2H-phase WS2 (P63/mmc) with 2% Ta-for-W substitution (dopant concentration 3.7×10²⁰ cm⁻³), bulk layered crystal, periodic array of neutral dopants, at the undoped r2SCAN+rVV10 lattice, no spin-orbit coupling / TASK on r2SCAN+rVV10 geometries (remark: not checked against measurements) / E_VBM − E_F: 0.256 eV / ε_c − ε_F: 1.595 eV
SiGe (F-43m) at a substitutional B doping level of 2.2×10²⁰ cm⁻³ (Ge-site dopant fraction x = 0.926%), ordered alloy, periodic array of neutral dopants, at the undoped r2SCAN lattice, no spin-orbit coupling / LAK on r2SCAN geometries (remark: not checked against measurements) / E_VBM − E_F: 0.132 eV / ε_c − ε_F: 1.236 eV